Calculated properties

| compound | system | theory | remark | Fermi-referenced C 1s XPS binding energy calibrated to a single measured peak [eV] |
|---|---|---|---|---|
| clean (110)-oriented RuAl surface | C atom (bonded to 3 H and C; 3.3 Å above the adsorbate-free surface's top heavy atom; one of 3 alike) of intact adsorbed Si(OEt)4, at a coverage of 1.00/nm² | RPBE ΔSCF on r²SCAN+rVV10 geometries | its lab check passed, but had no case like this; at best metastable, as a reacted form is lower | 284.80 |